DFT results

* Nb₅VCoAg [Pmm2]: OFR2 density of states within about 0.2 eV of the Fermi level 1.081 states/eV per atom
* InPbTe₂ [P4/mmm], on the lattice of InGeTe2: SCAN density of states within about 0.2 eV of the Fermi level 0.364 states/eV per atom, mean Fermi velocity 6.676 10⁵ m/s